{"compound": "alpha-Al2O3", "space_group": "R-3c", "system": "C on O's site next to Y on Al's site, in its lowest form at each charge", "method": "hybrid DFT (HSE06)", "remark": "the supercell may bias an open shell's anisotropy; not checked against measurements", "lowest principal value of the elastic dipole (positive if it expands the crystal) (charge -1, Fermi level at the valence band top) [eV]": 20.2, "middle principal value of the elastic dipole (positive if it expands the crystal) (charge -1, Fermi level at the valence band top) [eV]": 37.3, "highest principal value of the elastic dipole (positive if it expands the crystal) (charge -1, Fermi level at the valence band top) [eV]": 40.7}
{"compound": "a bilayer of SnSSe (S-Sn-Se from the bottom) on SnSSe (Se-Sn-S from the bottom) in AcB CbA stacking", "system": "sites lettered from the bottom, anions in capitals", "method": "rev-vdW-DF2", "remark": "not checked against measurements; sensitive to the choice of valence shells", "interlayer spacing between the facing atomic planes [Å]": 2.997}
{"compound": "3C-SiC", "space_group": "F-43m", "system": "Al on Si's site next to B on C's site, in its lowest form at each charge", "method": "DD-r²SCAN", "remark": "not checked against measurements", "relaxation volume (charge 0) [Å³]": 8.4, "slope of the formation energy with tensile biaxial strain in the (001) plane (charge 0) [meV/%]": -165, "slope of the formation energy with tensile strain under uniaxial stress along [110] (charge 0, minimum over orientations) [meV/%]": -134, "slope of the formation energy with tensile strain under uniaxial stress along [110] (charge 0, maximum over orientations) [meV/%]": -41}
{"compound": "the reaction AlCl3* → AlCl2* + Cl* on Al/Ni-terminated NiAl(110) precovered with 3.2 CH2CHCH2 per nm²", "system": "0.94 nm² cell", "method": "harmonic transition-state theory on rev-vdW-DF2", "remark": "this method missed its lab check on clean surfaces' barriers; the surface itself rearranges; any barrier to entering the layer is left out; may be too fast, as any rise to the separated fragments isn't counted", "log10 of the reaction probability per collision from the gas (300 °C, if the layer doesn't block it)": 0.0}
{"compound": "hydroxylated (101) surface of α-cristobalite SiO₂, 4.9 OH nm⁻², all single silanols", "system": "reaction O-ZnMe* + O3 → O-Zn(OOOMe)* (oxidant's insertion; following O-H* + ZnMe2 → O-ZnMe* + CH4; the grafted Zn is bonded to one O of the surface), 1.63 nm² cell", "method": "rev-vdW-DF2//r²SCAN+rVV10", "remark": "not checked against measurements; a spin crossing wasn't calculated; one determinant describes ozone poorly", "transition-state energy (relative to the separated reactants) [eV]": -0.38, "reverse barrier [eV]": 1.96}
{"compound": "Ge(111), with one F on each top Ge atom", "system": "etch step (*Ge)3GeF + NH3(g) → (*Ge)3Ge(NH2) + HF(g) (NH3 replacing F), 1.25 nm² cell", "method": "HSE06-D3(BJ)//r²SCAN+rVV10", "remark": "r2SCAN+rVV10 missed its lab check on barriers; the saddle may be that of another motion", "activation barrier (from an intermediate) [eV]": 0.51, "transition-state energy (relative to the separated reactants) [eV]": -0.25, "reverse barrier (from an intermediate) [eV]": 0.23, "overall barrier (largest rise from any state to a later one, desorption included) [eV]": 0.86}
{"compound": "(010)-oriented β-Ga₂O₃ with a hydroxylated surface (terminal OH: 5.8 × 10¹⁴ cm⁻², bridging OH: 5.8 × 10¹⁴ cm⁻²)", "system": "surface Ga atom (bonded to 5 O, and to O of the adsorbate; 1.7 Å below the adsorbate-free surface's top heavy atom) beside the adsorbed product of the step O-H* + AlMe2(OiPr) → O-AlMe(OiPr)* + CH4, coverage 0.73 per nm²", "method": "PBEsol ΔSCF on r²SCAN+rVV10 geometries", "remark": "its lab check passed, but had no case like this; its calibration, in a metal, may not carry over; the product may have lower forms", "core-level Ga 2p3/2 binding energy (from the vacuum level of the adsorbate-free surface, calibrated to one measured line) [eV]": 1122.27}
{"compound": "a free-standing (100) film of 6 cation layers cut from polar orthorhombic (Pca21) HfO2", "system": "polar axis c, with 2 HCl taken up on each face per 25 Å² cell", "method": "r²SCAN+rVV10", "remark": "not checked against measurements; the bare film is only metastable; sensitive to the arrangement of H", "change in ionisation energy from the bare film (from the bulk band edge, mean of both faces) [eV]": 0.77}
{"compound": "freestanding (0001)-oriented film of wurtzite ZnO (P63mc, 7 cation layers thick)", "system": "2×2 cell, with 2 × (OH⁻ added on the positive face and H⁺ added on the negative face), doped with 1 In for Zn and 1 N for O per 36 Å² cell, dopants in the middle layers", "method": "r²SCAN+rVV10", "remark": "not checked against measurements", "mean change on doping in the bond vectors of cation layer 1 (counted from the polarization's positive face) [Å]": 0.01, "mean change on doping in the bond vectors of cation layer 2 (counted from the polarization's positive face) [Å]": 0.01, "mean change on doping in the bond vectors of cation layer 3 (counted from the polarization's positive face) [Å]": 0.05, "mean change on doping in the bond vectors of cation layer 4 (counted from the polarization's positive face) [Å]": 0.08, "mean change on doping in the bond vectors of cation layer 5 (counted from the polarization's positive face) [Å]": 0.05, "mean change on doping in the bond vectors of cation layer 6 (counted from the polarization's positive face) [Å]": 0.02}
{"compound": "substitutional As_Si near the interface of Si₄O₅N₂ with an Si(001) substrate", "system": "1.6 Å into the amorphous Si4O5N2 from interface 2, at a site bonded to 1 N + 3 O", "method": "hybrid DFT (HSE06)", "remark": "one site in one model; includes a wider rearrangement of the stack; not converged with the cell's size; this method missed its lab check", "transition level above valence band of Si (+1/0) [eV]": 0.63, "transition level below conduction band of Si (+1/0) [eV]": 0.50, "transition level above valence band of amorphous Si4O5N2 (+1/0) [eV]": 2.89, "transition level below conduction band of amorphous Si4O5N2 (+1/0) [eV]": 3.11}
{"compound": "amorphous In-Zn mixed oxide with a molar In-to-Zn ratio of 1:1", "system": "O atom (bonded to 1 In and 3 Zn; 2.93 Å from the defect) at an O vacancy holding one H (charge +1; as H on metal; the missing O was bonded to 1 In and 3 Zn; nearest metals Zn at 2.0 Å, In at 2.2 Å, Zn at 2.3 Å, In at 3.0 Å and Zn at 3.1 Å)", "method": "LAK on r²SCAN geometries", "remark": "such values missed their lab check; a learned potential made the glass; includes a lasting rearrangement of the glass", "quadrupole coupling C_Q of ¹⁷O [MHz]": -1.31}
{"compound": "amorphous In-Ga mixed oxide with a molar In-to-Ga ratio of 1:5", "system": "O atom (bonded to 3 Ga; 3.05 Å from the defect) at an O vacancy (charge 0; the missing O was bonded to 1 In and 2 Ga; nearest metals Ga at 1.3 Å, Ga at 1.4 Å, In at 2.6 Å, Ga at 3.3 Å and In at 3.7 Å)", "method": "DFT (r2SCAN)", "remark": "not checked against measurements; a learned potential made the glass; with the core hole its sign may differ", "initial-state O 1s binding-energy shift (relative to its element's mean in the defect-free film) [eV]": -0.28, "initial-state O 1s binding-energy shift (relative to the same atom without the defect) [eV]": -0.11}
{"compound": "amorphous solid Ru₅₄Al₃₆O₁₀", "system": "melt-quenched", "method": "LDA on PBEsol geometries", "remark": "its elements have begun to separate, so it may depend on the cell's size; a learned potential made the glass", "density of states at the Fermi level [states/(eV atom)]": 0.68}
{"compound": "Si vacancy with added 2 H near the interface of nitrided SiO2 on 4H-SiC(11-20)", "system": "2.2 Å into the 4H-SiC from interface 1", "method": "hybrid DFT (HSE06)", "remark": "one site in one model; the defect moves or rebonds away from this site; includes a wider rearrangement of the stack; not checked against measurements", "binding energy (positive if bound) relative to 2 separate atoms of interstitial H 6.8 Å into the 4H-SiC (Fermi level at the VBM of 4H-SiC) [eV]": 2.90, "binding energy (positive if bound) relative to 2 separate atoms of interstitial H 6.8 Å into the 4H-SiC (Fermi level at mid-gap of 4H-SiC) [eV]": 7.41}
{"compound": "β-Si₃N₄(0001) functionalized with NH₂ at 6.0/nm² and NH at 6.0/nm²", "system": "band of the symmetric Si-N stretch of N bonded to Hf and two Si (mixed with the Si-N stretch of NH bonded to Hf and Si; one mode per cell) at the reacting site after the step N-H* + N-Hf(NH2)3* → (N)2Hf(NH2)2* + NH3 (earlier: HfCl4 binds at N-H and loses Cl as HCl, then NH3 replaces the grafted group's Cl with NH2, releasing HCl (three times)), 1.5 nm² cell", "method": "rev-vdW-DF2", "remark": "the product may have lower forms", "mean length of the stretching bonds [Å]": 1.684}
{"compound": "interfacial Ge dangling bond (O₂Ge back-bonds) at the Ge(001)/GeO₂ interface, structural model 2", "system": "1.1 Å into the amorphous GeO2 from interface 1, total charge 0, reaction: Ge-H → bare Ge + H on a nearby anion", "method": "DFT (r2SCAN)", "remark": "one path at one site in one model; not checked against measurements", "forward barrier [eV]": 1.06}